DFT results

- Mn/Mo(211) (single adatom): RPBE (remark: the same calculation in r2SCAN+rVV10 missed its lab check on barriers) hopping diffusion barrier E_hop along the lowest-barrier direction 0.327 eV, E_a for exchange with a surface atom 1.444 eV
- a single Ni adatom on Re(0001): PBEsol (remark: the same calculation in r2SCAN+rVV10 missed its lab check on barriers) hopping diffusion barrier E_hop along the lowest-barrier direction 0.440 eV
- single Co adatom on the Cu(100) surface whose outermost layer is one-quarter Au: RPBE (remark: not checked against measurements; the added element's arrangement is assumed) hopping diffusion barrier E_hop along the lowest-barrier direction 0.600 eV
- adsorbed Ta monomer on compressively strained Al(111) (3%, biaxial): r2SCAN+rVV10 (remark: not checked against measurements; the adatom is metastable, as it's lower once it enters or rearranges the surface) hopping diffusion barrier E_hop along the lowest-barrier direction 0.641 eV